Simulation summary

monoclinic ZrO2, F–Cl defect pair (F_i–Cl_O), charge +2, on the O site with 3 Zr at 2.05 to 2.16 Å, atom: Cl with 2 O at 1.78 to 2.05 Å and 5 Zr at 2.47 to 3.23 Å, part of the defect / PBEsol ΔSCF on r2SCAN geometries (remark: such values missed their lab check, which had only other elements) / Cl 2p BE shift referenced to the chlorine-on-oxygen defect with charge +1 1.73 eV
Si, Cl–C defect pair (Cl_i–C_Si), charge +1, atom: Cl with 3 Si at 2.13 to 2.76 Å, part of the defect / r2SCAN ΔSCF (remark: such values missed their lab check, which had only other elements; one k-point can split like atoms by about 0.3 eV) / ΔE_B(Cl 2p) relative to Cl_i (q = +1) 0.08 eV / initial-state component of the Cl 2p XPS chemical shift, referenced to the chlorine interstitial in the +1 charge state 0.06 eV / final-state contribution to the Cl 2p core-level shift relative to interstitial Cl in charge state +1 0.02 eV